When cubic Mn$_2$ZnSe$_4$ in Fd$\bar{3}$m (double counting: fixed, kelvin: 600) is calculated with PBEsol+DMFT at 600 K with a fixed double counting, paramagnetic, the paramagnetic DMFT band gap is 0.0 eV, the largest persistent on-site moment along one axis in the paramagnetic DMFT solution is 3.9 μ_B and the largest equal-time local moment ⟨m_z²⟩^(1/2) from dynamical mean-field theory (DMFT) is 4.05 μ_B.